| crystal | system | theory | remark | core-level Cl 2p3/2 binding energy (from the Fermi level, calibrated to one measured line) [eV] |
|---|---|---|---|---|
| Ir(111)-(2×2)-O (θ = 1/4, fcc sites) | Cl atom (in Cl4Ta; bonded to Ta, and to Ir of the surface; Cl-Ta 2.79 Å, Cl-surface Ir 2.37 Å) of reacted TaCl5 (split into Cl4Ta (on Ir and O) and Cl (on Ir)), coverage 0.98 × 10¹⁴ cm⁻² | PBEsol ΔSCF on r2SCAN+rVV10 geometries | its lab check passed, but had no case like this; other products may be lower | 197.73 |